Computed values

| formula | space group | system | experiment | functional | remark | result |
|---|---|---|---|---|---|---|
| triclinic Ag1 I6 Na1 | P-1, triclinic | ε_biax = +1.5% in the (001) plane, all other strains zero | - | PBEsol | - | m_e* 0.82 m₀ |
| TaCrIr6 | P4/mmm | - | - | MACE-MPA-0 (machine-learned potential) | - | bulk elastic modulus 354 GPa |
| GeSb2Se2Te2 | R-3m | at 2 GPa | - | r²SCAN | - | ΔV/V -3.320 % |
| K2SrPbI6 | Fm-3m | - | - | PBEsol | - | m_e* 0.31 m₀ |
| trigonal S1 Se5 Ti2 V1 | P3m1, trigonal | - | - | HSE06+D3(BJ) | doubtful: the run may have ended in a false, metastable or unconverged electronic or spin state | net spin moment 0.12 μ_B/atom |
| hexagonal chromium disilicide | - | ε_biax = +1.5% in the (0001) plane, all other strains zero | unstrained CrSi2 (C40 hexagonal, P6222): band gap 0.35 eV (indirect) | MVS | - | calculated bandgap 0.25 eV |
| orthorhombic Ni1 Si3 Ti1 W1 | Amm2, orthorhombic | - | - | BEEF-vdW | - | cell volume per atom 13.7 Å^3/atom |
| CI3F | Pnma | at 4.5 GPa | - | rVV10 | doubtful | m_h* (harmonic average over directions) 0.781 m₀ |
| tetragonal Hf1 O8 Si2 Sn1 | I-4m2, tetragonal | - | - | PBEsol | - | total (electronic + ionic) dielectric constant 11.8 |
| rhombohedral Co2 Rh3 | R-3m, rhombohedral | - | - | optB86b-vdW | doubtful: it includes the strain energy of another functional's geometry | E_f 0.07 eV per atom |
| cubic Cu1 Lu1 O3 | Pm-3m, cubic | keeping the LaCuO3 lattice | - | PBEsol | - | bulk elastic modulus 140 GPa |
| Ag2Cu4Al | R3m | - | - | PBEsol | - | DOS within ~0.2 eV of E_F 0.288 states/eV per atom |
| trigonal ordered Cd2Sn0.5Si0.5O4 | P3m1, trigonal | - | - | HSE06 | - | density 6.013 g cm⁻³; mean NN distance 1.932 angstrom; lattice parameter a 6.553 angstrom; lattice constant c 5.380 angstrom; average distance from the Cd site to its first coordination shell 2.327 angstrom |
| orthorhombic Al6 Nb1 W1 | Cmmm, orthorhombic | - | - | r²SCAN | - | cell volume per atom 15.3 Å^3/atom |
| tetragonal Pb4 S5 Zn1 | I4, tetragonal | - | - | r²SCAN | - | m_e* 0.28 m₀ |
| orthorhombic lithium metagermanate (Li2GeO3) | Cmc21, orthorhombic | - | - | r²SCAN | doubtful: it includes the strain energy of another functional's geometry | E_f -2.10 eV per atom |